First-principles data

With DFT (PBEsol), we obtain for the band of the Si-O stretch of OH bonded to Si (mixed with the motion of the slab's own bonds; Si-O stretch of O bonded to Mo and Si; the lower in wavenumber of 2 such; 5 modes per cell) at the reacting site after the step O-H* + O-MoCl4* → (O)2MoCl3* + HCl (earlier: MoCl5 binds at O-H and loses Cl as HCl) on OH-terminated amorphous SiO2 (4.1 OH nm⁻²) (A_cell = 1.5 nm²) (remark: not checked against measurements; one small patch, and a learned potential made the glass; another conformer than in r2SCAN+rVV10; the product may have lower forms) an infrared intensity (per cell, field normal to the surface) of 48 km/mol.